ZrNbB$_{4}$ [No. 71]
functional: PET-OMat-S (machine-learned potential)
formation energy from the elements: -0.86 eV atom⁻¹

marcasite FeTe$_{2}$ [No. 58], (010)-oriented surface, 9.1-Å-thick slab
functional: LDA
remark: doubtful
mean NN distance: 2.448 Å
vertical distance between the film's topmost and bottommost nuclei: 8.021 Å
smallest interatomic separation: 2.381 Å

HfFe$_{6}$Ge$_{6}$ [No. 191], (10$\bar{1}$1)-oriented surface, 11.3-Å-thick slab
functional: GGA-PBEsol
remark: not the ground state
workfunction: 4.64 eV

CuFe$_{5}$Se$_{6}$ [No. 164]
functional: GGA-PBEsol
electronic density of states near the Fermi level (within about 0.4 eV): 0.951 states/eV per atom
spin polarization around the Fermi energy: -16.62 %
highest spin moment of any atom: 2.034 Bohr magnetons

rutile-type IrO$_{2}$, (100)-oriented surface, 4.5-Å-thick slab
functional: GGA-PBE
workfunction: 5.95 eV

wurtzite MgSe, (11$\bar{2}$0)-oriented surface, 8.4-Å-thick slab
functional: LDA
ionization potential (IP): 6.53 eV

La$_{3}$YAl$_{4}$O$_{12}$ [No. 229]
functional: mBJ
remark: doubtful
hole conductivity effective mass (directional harmonic mean): 0.999 mₑ

Fe$_{4}$Co$_{3}$Pt [No. 123]
functional: optB88-vdW
remark: doubtful: it includes the strain energy of another functional's geometry
formation energy from the elements: -0.02 eV atom⁻¹

SiGe$_{3}$ [No. 115]
functional: PET-OMat-S (machine-learned potential)
G$_{VRH}$: 48.32 GPa
isotropic Young's modulus in the Voigt–Reuss–Hill (VRH) scheme: 115.7 GPa
ΔH$_{mix}$ from the Fd$\bar{3}$m end members Si and Ge: 17.07 meV per atom
Poisson's ratio (Hill): 0.197
polycrystalline P-wave velocity: 5.357 km/s
transverse elastic wave velocity in the polycrystal: 3.290 km/s

GeSi5N8 [Pm], neutral N vacancy (site 1 of 8), 28-atom cell
functional: GGA-PBE
mean radial shift ⟨Δr⟩ of the defect's first neighbours (negative if inward): -0.081 Å
largest atomic shift in the host crystal: 0.199 Å

B$_{2}$NP [No. 160], (11$\bar{2}$0)-oriented surface, 7.3-Å-thick slab
functional: GGA-PBE
ionization potential (IP): 5.04 eV

Sc$_{2}$AlN$_{3}$ [No. 12]
functional: r2SCAN+D3(BJ)
one-third of the trace of the high-frequency dielectric tensor: 7.941

Pb3ZrTi2O9 [P4mm]
functional: LDA
computed largest energy gap near the Fermi level: 1.604 eV
computed gap between the highest occupied and lowest unoccupied levels: 1.604 eV

Ga2AsSb [P3m1], (11-20) surface, 4.2 Å film
functional: HSE
computed E$_{g}$^dir: 2.188 eV
lab value: bulk GaAs0.5Sb0.5 (alloy, F-43m): band gap 0.81 eV

HP3-SiS$_{2}$, (110)-oriented surface, 12.0-Å-thick slab
functional: PBEsol+D3(BJ)
remark: doubtful: it includes the strain energy of another functional's geometry
E$_{surf}$: 0.84 J/m2

GeBi$_{3}$SbSe$_{7}$ [No. 156]
functional: r2SCAN+rVV10
computed largest energy gap near the Fermi level: 0.505 eV
computed gap between the highest occupied and lowest unoccupied levels: 0.505 eV